DFT (PBEsol) gives the Hf2CAs (10-10) surface [P63/mmc] a specific surface energy of 1.64 J m-2. r2SCAN+rVV10 gives the (010) surface of Ge3Te4 [P212121] a specific surface energy of 0.30 J m-2.